- Sc2ZnGeN4 (space group I-4): PET-OMAD-S (machine-learned potential) formation energy from the elements -1.00 eV/atom
- CuCdAlSe3 (space group Cm): PBEsol formation energy from the elements -0.57 eV/atom
- monoclinic SrMg₄S₂O₃ (space group Cm, No. 8): MACE-MPA-0 (machine-learned potential) formation energy from the elements -2.14 eV/atom
- orthorhombic La₂OsPd (space group Amm2, No. 38): PBEsol (remark: doubtful: it relaxed to a cell whose proportions differ from the given one's by over 8%) formation energy from the elements -0.27 eV/atom
- Mn4Al3Ge (space group P4/mmm): AM05 (remark: doubtful: it includes the strain energy of another functional's geometry) formation energy from the elements -0.19 eV/atom
- Ti6Ga2C (space group Fm-3m): BLYP (remark: doubtful: it includes the strain energy of another functional's geometry) formation energy from the elements -0.40 eV/atom
- orthorhombic Ir₃Ga (space group Cmmm, No. 65): PBEsol formation energy from the elements -0.14 eV/atom
- Hf3ZrN2S2 (space group P3m1): WC (remark: doubtful: it includes the strain energy of another functional's geometry) formation energy from the elements -1.70 eV/atom
- monoclinic Sc₂BiSbSe₄Te₂ (space group Cm, No. 8): HSE06+D3(BJ) formation energy from the elements -1.08 eV/atom
- monoclinic VPt₂Ni₂ (space group C2/m, No. 12): HSE06 formation energy from the elements -0.29 eV/atom
- monoclinic La₂AuZnAg₂ (space group Cm, No. 8): HSE06 formation energy from the elements -0.48 eV/atom
- monoclinic ordered GaP₀.₈Sb₀.₂ (space group Cm, No. 8): r²SCAN formation energy from the elements -0.43 eV/atom